crystal & case & theory & remark & result \\
\hline
Si(100)-(2×1), with one H on each dimer atom & etch step (*Si)SiF3 + HF(g) + NH3(g) → *SiH + NH3(g) + SiF4(g) (HF breaking the last Si-Si back bond, with NH3 as the proton's relay; once the site has reacted with 2 HF), 1.18 nm² cell & transition-state theory on rev-vdW-DF2//r2SCAN+rVV10 & r2SCAN+rVV10 missed its lab check on barriers; a higher saddle may lie on the way & log10 of the rate constant of crossing the barrier in s⁻¹ (from an intermediate, 25 °C) 3.2; log10 of the rate constant of crossing the barrier in s⁻¹ (from an intermediate, 250 °C) 7.6; log10 of the rate constant of crossing the barrier in s⁻¹ (from an intermediate, 600 °C) 9.9 \\
H-covered Si(001)-2×1, with its top layer of Ge & reaction H* + H* → H2(g) (recombinative desorption) at neighbouring atoms of two dimers in one row (Ge-H and Ge-H), 2.36 nm² cell & transition-state theory on HSE06-D3(BJ)//r2SCAN+rVV10 & r2SCAN+rVV10 missed its lab check on barriers & log10 of the rate constant of crossing the barrier in s⁻¹ (400 °C) 1.5; log10 of the rate constant of crossing the barrier in s⁻¹ (600 °C) 4.4; log10 of the rate constant of crossing the barrier in s⁻¹ (800 °C) 6.3; log10 of the rate constant of crossing the barrier in s⁻¹ (1000 °C) 7.6 \\